First-principles data

Task: estimate the G₀W₀@r²SCAN, with spin-orbit coupling where it matters, at 300 K result for Ni2Zr3S6 [P31m] (start: r²SCAN, carriers: electrons).
Answer: conduction-band density of states mass from G₀W₀ 2.08 m_0

Q: What does G₀W₀@r²SCAN, with spin-orbit coupling where it matters, at 300 K give for ZnPdO3 [R-3]?
A: The conduction-band density of states mass from G₀W₀ is 5.00 m_0.